Simulation summary

PET-MAD-S 1.6 (machine-learned potential) run on Y6As2SbBi3 (C2/m), -3% uniaxial strain along [100] finished: energy relative to the unstrained cell = 10.08 meV/atom, uniaxial stress, positive in tension = -3.858 GPa